Simulation summary

Calculations on ordered Hf0.5ZrTi0.5N (space group Amm2) with PBEsol+DMFT yield a largest local d moment surviving at long times in the paramagnet of 0.079 Bohr magnetons, a maximum equal-time d-shell moment of 1.503 Bohr magnetons and a mass enhancement factor of 1.055.

Calculations on Ni7Pt (space group Cmmm) (+1.6% biaxial strain in the (001) plane) with PBEsol+DMFT yield a largest local d moment surviving at long times in the paramagnet of 0.337 Bohr magnetons, a maximum equal-time d-shell moment of 1.048 Bohr magnetons and a mass enhancement factor of 2.157.

With PBEsol+DMFT, we obtain for ZnCo2Er3 (space group P4/mmm) a largest local d moment surviving at long times in the paramagnet of 0.354 Bohr magnetons, a maximum equal-time d-shell moment of 1.475 Bohr magnetons and a mass enhancement factor of 1.625.

With PBEsol+DMFT, we obtain for chromium titanium aluminum carbide (space group P63/mmc) a largest local d moment surviving at long times in the paramagnet of 0.563 Bohr magnetons, a maximum equal-time d-shell moment of 1.983 Bohr magnetons and a mass enhancement factor of 1.533.

With PBEsol+DMFT, we obtain for RhLaCd2 (space group Cmcm) (+1% uniaxial strain along [010]) a largest local d moment surviving at long times in the paramagnet of 0.030 Bohr magnetons, a maximum equal-time d-shell moment of 1.089 Bohr magnetons and a mass enhancement factor of 1.036.

Calculations on β-diniobium carbide (space group P-31m) with PBEsol+DMFT yield a largest local d moment surviving at long times in the paramagnet of 0.000 Bohr magnetons, a maximum equal-time d-shell moment of 1.691 Bohr magnetons and a mass enhancement factor of 1.086.

Calculations on MoAsO5 (space group C2/c) (at 4 GPa) with PBEsol+DMFT yield a largest local d moment surviving at long times in the paramagnet of 0.749 Bohr magnetons, a maximum equal-time d-shell moment of 1.663 Bohr magnetons and a mass enhancement factor of 2.025.

Calculations on Ti6Y2N (space group P-3m1) (at 4.5 GPa) with PBEsol+DMFT yield a largest local d moment surviving at long times in the paramagnet of 0.162 Bohr magnetons, a maximum equal-time d-shell moment of 1.633 Bohr magnetons and a mass enhancement factor of 1.215.